First-principles data

r²SCAN+rVV10 gives monoclinic Ga2Br4ICl (Cm) a ΔHf of -1.07 eV per atom.